Simulation summary

At the HSE06 level, Pd at the Al position (PdAl) in alpha-Al<sub>2</sub>O<sub>3</sub> (R-3c, rhombohedral) shows a distance from the Pd atom to its nearest neighbour, O (charge +1) of 1.96 Å, a displacement of the Pd atom from the lattice site (charge +1) of 0.09 Å, a distance from the Pd atom to its nearest neighbour, O (charge 0) of 1.97 Å, a displacement of the Pd atom from the lattice site (charge 0) of 0.03 Å, a distance from the Pd atom to its nearest neighbour, O (charge -1) of 2.06 Å and a displacement of the Pd atom from the lattice site (charge -1) of 0.05 Å.
At the DD-RSH-CAM level, Pd at the Zr position (PdZr) in ferroelectric orthorhombic ZrO<sub>2</sub> shows a distance from the Pd atom to its nearest neighbour, O (charge -1) of 2.02 Å, a displacement of the Pd atom from the lattice site (charge -1) of 0.29 Å, a distance from the Pd atom to its nearest neighbour, O (charge -2) of 2.17 Å, a displacement of the Pd atom from the lattice site (charge -2) of 0.24 Å, a distance from the Pd atom to its nearest neighbour, O (charge -3) of 2.14 Å and a displacement of the Pd atom from the lattice site (charge -3) of 0.35 Å.
According to DD-RSH-CAM, Pd at the Si position (PdSi) in sinoite (Si<sub>2</sub>ON<sub>2</sub>) has a distance from the Pd atom to its nearest neighbour, O (charge +2) of 1.86 Å, a displacement of the Pd atom from the lattice site (charge +2) of 0.48 Å, a distance from the Pd atom to its nearest neighbour, O (charge +1) of 1.87 Å, a displacement of the Pd atom from the lattice site (charge +1) of 0.34 Å, a distance from the Pd atom to its nearest neighbour, O (charge 0) of 1.91 Å and a displacement of the Pd atom from the lattice site (charge 0) of 0.34 Å.
According to DD-RSH-CAM, Pd at the Ga position (PdGa) in beta-Ga<sub>2</sub>O<sub>3</sub> (C2/m, monoclinic) (Wyckoff letter i, multiplicity 4, bonded to 6 O, mean bond length 2.00 Å) (remark: this charge state isn't settled) has a distance from the Pd atom to its nearest neighbour, O (charge +1) of 1.97 Å, a displacement of the Pd atom from the lattice site (charge +1) of 0.08 Å, a distance from the Pd atom to its nearest neighbour, O (charge 0) of 1.96 Å, a displacement of the Pd atom from the lattice site (charge 0) of 0.06 Å, a distance from the Pd atom to its nearest neighbour, O (charge -1) of 2.12 Å and a displacement of the Pd atom from the lattice site (charge -1) of 0.02 Å.